{"compound": "Ge2STe", "space_group": "R-3m", "method": "GW (G₀W₀@r²SCAN)", "computed minimum direct energy gap [eV]": 0.304}
{"compound": "TiSi3O8", "space_group": "Pmmm", "method": "LDA", "computed VBM–CBM gap [eV]": 1.08}
{"compound": "Ti2AuB2", "space_group": "Cmmm", "method": "r2SCAN", "near-Fermi-level density of states (DOS, window half-width ≈ 0.2 eV) [states/eV per atom]": 0.360, "orientationally averaged unscreened plasma frequency [eV]": 4.160, "product of resistivity and electron mean free path, averaged over directions [10⁻¹⁶ Ω m²]": 14.25}
{"compound": "CSi4", "space_group": "I-4m2", "method": "PBEsol", "lowest optical-branch frequency at the BZ center (negative for an imaginary mode) [cm-1]": 101.1}
{"compound": "Zn4NaAs3", "space_group": "R-3m", "method": "r2SCAN", "formation enthalpy [eV per atom]": -0.36}
{"compound": "CdSiN2", "space_group": "R-3m", "method": "r2SCAN", "ρ [g/cm3]": 4.526, "⟨dNN⟩ [Å]": 1.794, "lattice parameter a [Å]": 3.585, "cell length c [Å]": 16.67, "⟨d⟩ from the Si site to its 2 NNs [Å]": 1.598}
{"compound": "Fe2Rh", "space_group": "Fd-3m", "method": "PBEsol", "near-Fermi-level density of states (DOS, window half-width ≈ 0.2 eV) [states/eV per atom]": 1.421, "degree of spin polarisation around EF [%]": 55.88, "maximum site-projected spin moment [μ_B]": 1.916}
{"compound": "Mg3HgSe3Te", "space_group": "P3m1", "system": "biaxially strained by -2.4% in the (11-20) plane", "method": "PET-OMat-S+D3(BJ) (machine-learned potential)", "volume [Å3/atom]": 27.6}
{"compound": "CuLi2PS4", "space_group": "I-4", "method": "HSE06", "volume [Å3/atom]": 18.8}
{"compound": "PbRhNb", "space_group": "F-43m", "method": "LMBJ", "computed VBM–CBM gap [eV]": 0.83}
{"compound": "hafnium monoxide (HfO)", "space_group": "P-62m", "method": "r2SCAN", "volume [Å3/atom]": 12.4}
{"compound": "BeCd3S3Te", "space_group": "P3m1", "method": "PET-OMAD-S (machine-learned potential)", "remark": "without LO-TO splitting", "maximum zone-center phonon frequency (no LO-TO splitting) [cm-1]": 587}
{"compound": "In2Al2PAs3", "space_group": "P3m1", "system": "+1.2% biaxial strain in the (10-10) plane", "method": "HSE06", "computed VBM–CBM gap [eV]": 1.33}
{"compound": "KCsAl2Si2", "space_group": "P4mm", "method": "MACE-MPA-0 (machine-learned potential)", "bulk modulus K [GPa]": 17}
{"compound": "Ca2BiSb2", "space_group": "Immm", "method": "HSE06", "remark": "without LO-TO splitting", "maximum zone-center phonon frequency (no LO-TO splitting) [cm-1]": 183}
{"compound": "AlGa3P2Sb2", "space_group": "Cmm2", "method": "B3LYP", "lowest optical-branch frequency at the BZ center (negative for an imaginary mode) [cm-1]": 76.67}
{"compound": "BiLaRa2O6", "space_group": "R-3", "method": "SOGGA", "remark": "without LO-TO splitting", "maximum zone-center phonon frequency (no LO-TO splitting) [cm-1]": 642}
{"compound": "Ti3N2", "space_group": "R-3c", "system": "at the lattice parameters of Zr3N2", "method": "HSE12", "computed VBM–CBM gap [eV]": 0.00}
{"compound": "Sn2ZrS4Se2", "space_group": "Cm", "system": "biaxially strained by +1.5% in the (010) plane", "method": "HSE06+D3(BJ)", "lowest optical-branch frequency at the BZ center (negative for an imaginary mode) [cm-1]": 40.70}
{"compound": "BiTaBaO6", "space_group": "P312", "method": "PET-MAD-S 1.6+D3(BJ) (machine-learned potential)", "remark": "without LO-TO splitting", "maximum zone-center phonon frequency (no LO-TO splitting) [cm-1]": 715}
{"compound": "AlGa2NAs2", "space_group": "Cm", "method": "PBEsol", "near-Fermi-level density of states (DOS, window half-width ≈ 0.4 eV) [states/eV per atom]": 0.048}
{"compound": "AuCuRb2C4", "space_group": "Pmmm", "method": "HSE06", "remark": "without LO-TO splitting", "maximum zone-center phonon frequency (no LO-TO splitting) [cm-1]": 2081}
{"compound": "AgYOSe", "space_group": "R-3m", "method": "HSE06", "formation enthalpy [eV per atom]": -2.05}
{"compound": "Al4PAsSb2", "space_group": "P-4m2", "method": "HSE06", "formation enthalpy [eV per atom]": -0.43}